gas-phase dissociation ZnCl(hmds) → ZnCl + hmds, hmds: bis(trimethylsilyl)amido by PBE0-D3(BJ)//ωB97X-D3(BJ) (remark: not checked against measurements) => energy required to break the bond at T = 0 K 3.79 eV
vapor-phase CoCl₂(OH) splitting into neutral CoCl₂ and OH fragments by r2SCAN-D4//ωB97X-D3(BJ) (remark: not checked against measurements) => energy required to break the bond at T = 0 K 2.51 eV
gas-phase bond fission of AlH₂Br yielding AlH₂ + Br by r2SCAN-D4//ωB97X-D3(BJ) (remark: not checked against measurements) => energy required to break the bond at T = 0 K 4.38 eV
gas-phase dissociation SiHMe(OEt) → SiMe(OEt) + H by CCSD(T)//ωB97X-D3(BJ) (remark: not checked against measurements) => energy required to break the bond at T = 0 K 2.24 eV